| compound | symmetry | theory | distance to the next valence band of its spin [eV] |
|---|---|---|---|
| monoclinic K2NbI4Br2 | C2/m, #12 | r2SCAN+rVV10 | 0.63 |